Simulation summary

According to r²SCAN+rVV10, SrLaAgS3 (space group Pnma) has a single-crystal elastic constant C11 of 95.3 GPa, a single-crystal elastic constant C12 of 28.9 GPa, a single-crystal elastic constant C13 of 39.0 GPa, a single-crystal elastic constant C22 of 115 GPa, a single-crystal elastic constant C23 of 35.2 GPa and a single-crystal elastic constant C33 of 61.9 GPa.
At the DFT (r2SCAN) level, monoclinic Zr4C2O (space group No. 12) shows a single-crystal elastic constant C44 of 111 GPa, a single-crystal elastic constant C55 of 91.9 GPa, a single-crystal elastic constant C66 of 120 GPa, a single-crystal elastic constant C15 of 24.6 GPa, a single-crystal elastic constant C25 of -20.5 GPa and a single-crystal elastic constant C35 of -34.6 GPa.
According to DFT (r2SCAN), tetragonal Sr2CuO2F2 (space group No. 139) has a single-crystal elastic constant C11 of 183 GPa, a single-crystal elastic constant C12 of 103 GPa, a single-crystal elastic constant C13 of 50.6 GPa, a single-crystal elastic constant C33 of 161 GPa, a single-crystal elastic constant C44 of 42.5 GPa and a single-crystal elastic constant C66 of 79.1 GPa.
According to DFT (r2SCAN), orthorhombic Pd2Pt2P (space group No. 37) has a single-crystal elastic constant C11 of 278 GPa, a single-crystal elastic constant C12 of 165 GPa, a single-crystal elastic constant C13 of 183 GPa, a single-crystal elastic constant C22 of 255 GPa, a single-crystal elastic constant C23 of 142 GPa and a single-crystal elastic constant C33 of 246 GPa.
According to r²SCAN+U, triclinic FeCr2Ti3(PO4)6 (space group No. 1) has a single-crystal elastic constant C11 of 188 GPa, a single-crystal elastic constant C12 of 106 GPa, a single-crystal elastic constant C13 of 86.0 GPa, a single-crystal elastic constant C22 of 195 GPa, a single-crystal elastic constant C23 of 89.3 GPa and a single-crystal elastic constant C33 of 184 GPa.
According to r²SCAN+U, MgNi3(P2O7)2 (space group P21/c) has a single-crystal elastic constant C11 of 154 GPa, a single-crystal elastic constant C12 of 71.5 GPa, a single-crystal elastic constant C13 of 87.9 GPa, a single-crystal elastic constant C22 of 196 GPa, a single-crystal elastic constant C23 of 96.3 GPa and a single-crystal elastic constant C33 of 232 GPa.
According to DFT (r2SCAN), hexagonal YSc5 (space group No. 189) has a single-crystal elastic constant C11 of 99.2 GPa, a single-crystal elastic constant C12 of 40.8 GPa, a single-crystal elastic constant C13 of 21.0 GPa, a single-crystal elastic constant C33 of 116 GPa and a single-crystal elastic constant C44 of 32.8 GPa.
According to DFT (r2SCAN), La2Co2Sn2C (space group C2/m) has a single-crystal elastic constant C44 of 37.6 GPa, a single-crystal elastic constant C55 of 42.8 GPa, a single-crystal elastic constant C66 of 37.3 GPa, a single-crystal elastic constant C15 of -10.5 GPa, a single-crystal elastic constant C25 of 6.6 GPa and a single-crystal elastic constant C35 of 6.4 GPa.
According to DFT (r2SCAN), orthorhombic HfZrGa2 (space group No. 38) has a single-crystal elastic constant C11 of 223 GPa, a single-crystal elastic constant C12 of 104 GPa, a single-crystal elastic constant C13 of 50.3 GPa, a single-crystal elastic constant C22 of 181 GPa, a single-crystal elastic constant C23 of 74.6 GPa and a single-crystal elastic constant C33 of 291 GPa.
According to DFT (r2SCAN), monoclinic Y3RhGe3 (space group No. 12) has a single-crystal elastic constant C11 of 165 GPa, a single-crystal elastic constant C12 of 60.3 GPa, a single-crystal elastic constant C13 of 42.0 GPa, a single-crystal elastic constant C22 of 176 GPa, a single-crystal elastic constant C23 of 70.8 GPa and a single-crystal elastic constant C33 of 172 GPa.
According to DFT (r2SCAN), monoclinic Sc5SiSe5 (space group No. 12) has a single-crystal elastic constant C44 of 39.4 GPa, a single-crystal elastic constant C55 of 57.7 GPa, a single-crystal elastic constant C66 of 40.2 GPa, a single-crystal elastic constant C15 of -12.8 GPa, a single-crystal elastic constant C25 of 1.1 GPa and a single-crystal elastic constant C35 of 13.6 GPa.
At the DFT (r2SCAN) level, tetragonal TiTaAu (space group No. 129) shows a single-crystal elastic constant C11 of 222 GPa, a single-crystal elastic constant C12 of 130 GPa, a single-crystal elastic constant C13 of 146 GPa, a single-crystal elastic constant C33 of 236 GPa, a single-crystal elastic constant C44 of 79.8 GPa and a single-crystal elastic constant C66 of 92.9 GPa.
At the DFT (r2SCAN) level, TiCoIrSn (space group F-43m) shows a single-crystal elastic constant C11 of 247 GPa, a single-crystal elastic constant C12 of 170 GPa and a single-crystal elastic constant C44 of 109 GPa.
At the DFT (r2SCAN) level, La4Rh3Zn (space group Pmm2) shows a single-crystal elastic constant C44 of 23.9 GPa, a single-crystal elastic constant C55 of 11.1 GPa and a single-crystal elastic constant C66 of 17.7 GPa.
At the DFT (r2SCAN) level, Sc6C2NS3 (space group C2/m) shows a single-crystal elastic constant C46 of 9.6 GPa.
At the r²SCAN+rVV10 level, orthorhombic Co2TaTe2 (space group No. 62) shows a single-crystal elastic constant C44 of 69.2 GPa, a single-crystal elastic constant C55 of 13.1 GPa and a single-crystal elastic constant C66 of 6.8 GPa.
According to DFT (r2SCAN), CaCoGe2 (space group Cmcm) has a single-crystal elastic constant C11 of 181 GPa, a single-crystal elastic constant C12 of 40.8 GPa, a single-crystal elastic constant C13 of 91.6 GPa, a single-crystal elastic constant C22 of 99.2 GPa, a single-crystal elastic constant C23 of 35.5 GPa and a single-crystal elastic constant C33 of 141 GPa.
At the DFT (r2SCAN) level, rhombohedral Ag7SbSe6 (space group No. 146) shows a single-crystal elastic constant C15 of -0.1 GPa.
At the DFT (r2SCAN) level, orthorhombic CuAu5 (space group No. 65) shows a single-crystal elastic constant C11 of 169 GPa, a single-crystal elastic constant C12 of 137 GPa, a single-crystal elastic constant C13 of 157 GPa, a single-crystal elastic constant C22 of 173 GPa, a single-crystal elastic constant C23 of 143 GPa and a single-crystal elastic constant C33 of 172 GPa.
At the r²SCAN+rVV10 level, triclinic C18H10F12I2N2 (space group No. 2) shows a single-crystal elastic constant C11 of 22.8 GPa, a single-crystal elastic constant C12 of 11.6 GPa, a single-crystal elastic constant C13 of 11.5 GPa, a single-crystal elastic constant C22 of 27.7 GPa, a single-crystal elastic constant C23 of 15.8 GPa and a single-crystal elastic constant C33 of 21.2 GPa.
According to DFT (r2SCAN), tetragonal Sc4MgCo3 (space group No. 123) has a single-crystal elastic constant C11 of 168 GPa, a single-crystal elastic constant C12 of 34.1 GPa, a single-crystal elastic constant C13 of 44.3 GPa, a single-crystal elastic constant C33 of 112 GPa, a single-crystal elastic constant C44 of 57.1 GPa and a single-crystal elastic constant C66 of 47.1 GPa.
At the DFT (r2SCAN) level, orthorhombic BaCa2 (space group No. 71) shows a single-crystal elastic constant C11 of 26.0 GPa, a single-crystal elastic constant C12 of 12.3 GPa, a single-crystal elastic constant C13 of 1.0 GPa, a single-crystal elastic constant C22 of 17.1 GPa, a single-crystal elastic constant C23 of 11.0 GPa and a single-crystal elastic constant C33 of 25.6 GPa.
At the DFT (r2SCAN) level, cubic PtAgZn2 (space group No. 225) shows a single-crystal elastic constant C11 of 161 GPa, a single-crystal elastic constant C12 of 145 GPa and a single-crystal elastic constant C44 of 75.6 GPa.
At the r²SCAN+U level, triclinic LaBi3Ni4O12 (space group No. 1) shows a single-crystal elastic constant C11 of 251 GPa, a single-crystal elastic constant C12 of 107 GPa, a single-crystal elastic constant C13 of 89.4 GPa, a single-crystal elastic constant C22 of 238 GPa, a single-crystal elastic constant C23 of 103 GPa and a single-crystal elastic constant C33 of 188 GPa.